Calculated properties

[HSEsol] MoTe₂, sheet: ionization energy = 5.30 eV
[DFT-LDA] MoS2, sheet: ionization energy = 6.04 eV